{"compound": "Ba₄CaAl₅Sn", "space_group": "P6̄m2", "method": "DFT (r2SCAN)", "remark": "doubtful", "density of electronic states g(E) within roughly 0.4 eV on either side of the Fermi level [states/eV per atom]": 0.303}
{"compound": "Co2ZnAl3", "space_group": "P4/mmm", "system": "(110) surface, 4.0 Å film", "method": "DFT (r2SCAN)", "remark": "doubtful", "density of electronic states g(E) within roughly 0.2 eV on either side of the Fermi level [states/eV per atom]": 0.358, "spin polarization near the Fermi level [%]": -25.18}
{"compound": "TaVCuPtPd₁₂", "space_group": "Immm", "method": "DFT (r2SCAN)", "density of electronic states g(E) within roughly 0.4 eV on either side of the Fermi level [states/eV per atom]": 0.809, "E_mix (ref. V₂CuPtPd₁₂ and Ta₂CuPtPd₁₂, both I4/mmm) [meV/atom]": 1.560}
{"compound": "CoPt₂Cu₂", "space_group": "R3m", "method": "MACE-MPA-0 (machine-learned potential)", "ΔH_f [eV per atom]": -0.1}
{"compound": "Pt₄Cu₃", "space_group": "R3", "system": "neutral Pt-site vacancy (site 1 of 2), 28-atom cell", "method": "DFT (PBEsol)", "density of electronic states g(E) within roughly 0.4 eV on either side of the Fermi level [states/eV per atom]": 0.838}
{"compound": "CaCu₂P₂", "space_group": "I4/mmm", "system": "neutral Ca-site vacancy, 25-atom cell, from the pure elements", "method": "DFT (r2SCAN)", "defect formation enthalpy ΔH_f [eV]": 2.2}
{"compound": "Rb₂NiS₂", "system": "(010) slab, about 11 Å thick (on the ordered crystal's own axes), with Se for the outermost S", "method": "DFT (PBEsol)", "E_vac − E_F [eV]": 3.6}
{"compound": "TiNbGe", "space_group": "P4/nmm", "system": "Mg replacing Ti, 1 in 8", "method": "r²SCAN+rVV10", "density of electronic states g(E) within roughly 0.4 eV on either side of the Fermi level [states/eV per atom]": 0.669}
{"compound": "BaAuSn", "space_group": "Imm2", "system": "neutral O interstitial defect, 24-atom cell, from the pure elements", "method": "DFT (PBEsol)", "defect formation enthalpy ΔH_f [eV]": -3.0}
{"compound": "CoNi₄Pd", "space_group": "P4/mmm", "method": "hybrid DFT (HSE06)", "density of electronic states g(E) within roughly 0.4 eV on either side of the Fermi level [states/eV per atom]": 0.370, "spin polarization near the Fermi level [%]": -38.26, "largest local spin magnetic moment μ_spin [μ_B]": 2.150}
{"compound": "HfTiNbN₃", "space_group": "P3m1", "system": "(112̄0)-oriented surface, 9.3 Å film", "method": "DFT (r2SCAN)", "mean nearest-neighbor separation [angstrom]": 2.073, "distance between the top and bottom atomic planes of the slab [angstrom]": 7.840, "min. internuclear distance [angstrom]": 1.963}
{"compound": "In3AlAs2Sb2", "space_group": "C2", "method": "DFT (r2SCAN)", "a-axis length [angstrom]": 8.783, "length of lattice vector b [angstrom]": 12.45, "lattice constant c [angstrom]": 6.225}